Within HSE06, a substitutional W atom (W_Ge) in diamond-cubic germanium (experimental a₀, defect charge 0, spin state S = 1, approx. Td) is found to have a total spin population on the Ge atoms of 0.23 electrons and a total spin population on the W atoms of 1.77 electrons.